First-principles data

| Crystal | Symmetry | Case | Method | Remark | Result |
|---|---|---|---|---|---|
| (11-20)-oriented KAsF6 surface | #148 | top layer F, then F and F, from the bulk band edges | HSE06 hybrid DFT | - | valence band maximum below the vacuum level 11.42 eV |
| (110)-oriented VPtO4 surface | #109 | top layer 2 O, then PtV | r2SCAN meta-GGA | - | surface energy σ 1.04 J/m² |
| (101)-oriented IrFe4 surface | #87 | top layer Fe, then Fe and Ir | r2SCAN meta-GGA | - | local magnetic moment of the topmost Fe atoms 3.17 μB; local magnetic moment of the topmost Ir atoms 0.76 μB |
| Ge4Se9 | #29 | Br atom occupying a Se lattice site, position 4a, x/a = 0.15, y/b = 0.34, z/c = 0.48 | HSE06 hybrid DFT | further charges may be stable | (-1/+1) charge transition level above the VBM 1.38 eV; (-1/+1) charge transition level below the CBM 0.98 eV |
| monoclinic HfO2 | - | Mg-F pair (Mg_Hf–F_O) | HSE06 hybrid DFT | - | total magnetization for charge state q = -1 0 μB |
| ZrMgN2 | #141 | Li atom occupying a Mg lattice site, growth conditions most conducive to defect formation | r2SCAN with HSE06 band edges | - | formation energy for E_F in the middle of the band gap 1.18 eV |
| (100)-oriented orthorhombic Ba2SiO4 surface | #62 | top layer Ba, then 3 O, Si and BaO, from the bulk band edges | HSE06 hybrid DFT | - | electron affinity -0.39 eV |
| BaSb2F12 | #2 | - | r2SCAN+rVV10 | - | calculated minimum direct band gap with spin-orbit coupling 5.88 eV |